Calculated properties

At the r2SCAN meta-GGA level, Ta6Sn2As in P-62m shows a crystal density of 14.08 g/cc, a mean nearest-neighbor separation of 2.694 Å, a cell length a of 7.524 Å, a c of 3.362 Å and a mean distance between the Ta site and its first-shell neighbors of 2.996 Å.
According to r2SCAN meta-GGA, Pb3HgS2Se2 in R3m has a crystal density of 6.331 g/cc, a mean nearest-neighbor separation of 2.748 Å, a cell length a of 4.210 Å, a c of 53.54 Å and a mean Pb-site bond distance (CN = 4) of 2.960 Å.
At the r2SCAN meta-GGA level, NbCs2I6 in Fm-3m, No. 225 (under biaxial strain of +1.2% in the (110) plane) shows a crystal density of 4.619 g/cc, a mean nearest-neighbor separation of 3.097 Å, a shortest Cs–neighbor distance in the first coordination shell of 4.096 Å, a largest Cs–ligand distance in the first coordination shell of 4.172 Å and a lattice strain perpendicular to the (110) planes of -0.664 %.
According to DFT (PBEsol), Co2ZrSi2 in I4/mmm, No. 139 has a crystal density of 6.702 g/cc, a mean nearest-neighbor separation of 2.350 Å, a cell length a of 3.703 Å, a c of 9.584 Å and a mean Zr-site bond distance (CN = 16) of 2.949 Å.
At the HSE06 hybrid DFT level, ScTaO4 in P1 shows a crystal density of 6.840 g/cc, a mean nearest-neighbor separation of 1.946 Å, a cell length a of 7.025 Å, a lattice constant b of 7.031 Å and a c of 7.438 Å.
According to HSE06 hybrid DFT, SbScO3 in R3m, No. 160 has a crystal density of 4.795 g/cc, a mean nearest-neighbor separation of 2.008 Å, a cell length a of 5.854 Å, a c of 7.517 Å and a mean Sc-site bond distance (CN = 6) of 2.144 Å.
According to r2SCAN meta-GGA, Fe2S3N in Cc, No. 9 has a crystal density of 5.181 g/cc, a mean nearest-neighbor separation of 1.973 Å, a cell length a of 6.324 Å, a lattice constant b of 10.47 Å, a c of 5.314 Å and a β (conventional cell) of 126.1 deg.
According to HSE06+D3, C16H10CdN4O2 in P-1 has a crystal density of 1.972 g/cc, a mean nearest-neighbor separation of 1.204 Å, a cell length a of 3.890 Å, a lattice constant b of 8.602 Å, a c of 10.64 Å and a mean Cd-site bond distance (CN = 2) of 2.232 Å.
At the r2SCAN meta-GGA level, Bi3O4I in P4/mmm, No. 123 shows a crystal density of 8.782 g/cc, a mean nearest-neighbor separation of 2.460 Å, a cell length a of 3.984 Å, a c of 9.741 Å and a mean I-site bond distance (CN = 20) of 3.835 Å.
At the r2SCAN meta-GGA level, Hf2TiSi2 in C2/m shows a crystal density of 8.820 g/cc, a mean nearest-neighbor separation of 2.530 Å, a cell length a of 10.82 Å, a lattice constant b of 3.757 Å, a c of 9.691 Å and a β (conventional cell) of 118.2 deg.
At the r2SCAN meta-GGA level, Cd3Pd4 in R-3, No. 148 shows a crystal density of 10.87 g/cc, a mean nearest-neighbor separation of 2.757 Å, a cell length a of 12.04 Å, a c of 5.569 Å and a mean Cd-site bond distance (CN = 14) of 2.974 Å.
At the DFT (PBEsol) level, NiErO2 in R-3m, No. 166 (remark: not the ground state) shows a crystal density of 7.351 g/cc, a mean nearest-neighbor separation of 1.893 Å, a cell length a of 3.475 Å, a c of 16.72 Å and a mean Er-site bond distance (CN = 6) of 2.246 Å.
According to DFT (PBEsol), Sn3Hg3S2Te4 in P4mm, No. 99 has a crystal density of 7.867 g/cc, a mean nearest-neighbor separation of 2.821 Å, a cell length a of 4.252 Å, a c of 17.89 Å and a mean Hg-site bond distance (CN = 6) of 3.000 Å.
At the HSE06 hybrid DFT level, SrF2 in P4/nmm, No. 129 shows a crystal density of 4.536 g/cc, a mean nearest-neighbor separation of 2.434 Å, a cell length a of 3.830 Å, a c of 6.269 Å and a mean Sr-site bond distance (CN = 9) of 2.611 Å. In the lab, SrF2 (Fm-3m) shows a density of 4.24 g/cm³ (theoretical full density).
At the DFT (PBEsol) level, rock-salt TlCl in Fm-3m (-1% biaxial strain in the (110) plane) shows a crystal density of 6.339 g/cc, a mean nearest-neighbor separation of 3.133 Å, a shortest Tl–neighbor distance in the first coordination shell of 3.133 Å, a largest Tl–ligand distance in the first coordination shell of 3.167 Å and a lattice strain perpendicular to the (110) planes of 1.098 %. Experimentally, unstrained TlCl (NaCl structure, Fm-3m) has a density of 6.37 g/cm³.
According to DFT (PBEsol), Mo2Fe3Ni4 in C2/m has a crystal density of 9.595 g/cc, a mean nearest-neighbor separation of 2.478 Å, a cell length a of 8.162 Å, a lattice constant b of 3.560 Å, a c of 7.580 Å and a β (conventional cell) of 111.0 deg.